Simulation summary

formula, space group, case, method, remark, result
Fe2Si, P-3m1, +0.5% biaxial strain in the (0001) plane, LDA, -, electronic density of states near the Fermi level (within about 0.2 eV) 0.638 states/eV per atom; degree of spin polarisation around E_F 38.83 %; highest spin magnetic moment among all atomic sites 2.386 μB; MCA energy (positive for easy-axis anisotropy) -0.051 meV atom⁻¹; MAE per unit volume (positive for easy-axis anisotropy) -0.809 MJ/m³; atomic orbital magnetic moment (most magnetic element) 0.012 μB
Ga6 Hf10 N1, "P-31m, trigonal", under +1.5% shear between [11-20] and [1-100], r²SCAN, -, computed E_gap 0.00 eV
Co3 Cu1 Nb1 Ta1, "R3m, rhombohedral", -, r2SCAN+rVV10, "doubtful: a missing or small moment may come from starting with too little spin, or none", electronic density of states near the Fermi level (within about 0.2 eV) 1.047 states/eV per atom
C4H12Pb, "Pnma, orthorhombic", -, r2SCAN+D3(BJ), doubtful, orientationally averaged effective hole mass (harmonic average) 4.536 m0
LaOBr, P4/nmm, -, vdW-DF-cx, -, electron effective mass m* 0.97 m0
Co6RuNi, Pmm2, -, PBEsol+DMFT, -, largest screened d-shell local moment in the paramagnetic phase 0.803 μB; largest instantaneous d-shell magnetic moment 1.636 μB; quasiparticle mass enhancement 2.064
Hf1 La1, "Pm-3m, cubic", -, HSEsol, without LO-TO splitting, highest phonon wavenumber at q = 0 (without LO–TO splitting) 131 cm-1
Ti2FeIr2CuGa2, P-4m2, -1% biaxial strain in the (001) plane, r²SCAN, doubtful, cell volume per atom 13.7 Å³/atom